Simulation summary

Calculations on interstitial O in non-crystalline In-Zn oxide of metal ratio In:Zn = 1:3 (at a site where it rests at charge 0 as a peroxide ion, with O bonded to Zn at 2.07 Å, In at 2.28 Å, In at 2.41 Å, and O bonded to Zn at 2.05 Å, Zn at 2.10 Å, In at 2.22 Å, Fermi level at the conduction band minimum, against ½O2) with HSE06 (remark: a learned potential made the glass; not checked against measurements, and a related check on crystals missed; one site in one model) yield a formation energy at charge -2 of -0.55 eV.

Calculations on a neutral Zr vacancy in zirconium diboride (space group P6/mmm, #191) (rich limits from the elemental reference phases or the onset of spontaneous vacancy formation, neglecting secondary compound phases) with PBEsol on r2SCAN geometries (remark: not checked against measurements; may not be converged with the cell's size) yield a defect formation energy (Zr-rich) of 5.71 eV and a defect formation energy (B-rich) of 2.47 eV.